First-principles data

trigonal RuTiHfN3 (space group P3m1); PBEsol; electronic DOS in a window of about ±0.2 eV centered on the Fermi energy 0.403 states/eV per atom
tetragonal Co2IrTa (space group P4/mmm), at 15 GPa; PBEsol; a 3.670 angstrom; lattice parameter c 3.602 angstrom; ρ 16.81 g cm⁻³; average nearest-neighbor distance ⟨dNN⟩ 2.571 angstrom; d_min(Co–first shell) 2.571 angstrom; largest Co–ligand distance in the first coordination shell 2.595 angstrom
monoclinic Ge3Si3N8 (space group C2), biaxial ε∥ = +2%, (010) plane; PBEsol; energy difference ΔE with respect to the unstrained lattice 7.930 meV/atom; mean biaxial stress (tension positive) 6.178 GPa
L12 Cu3Pd, biaxially strained by -4.5% in the (001) plane, cell otherwise fixed; PBEsol; average nearest-neighbor distance ⟨dNN⟩ 2.469 angstrom; d_min(Pd–first shell) 2.469 angstrom; largest Pd–ligand distance in the first coordination shell 2.528 angstrom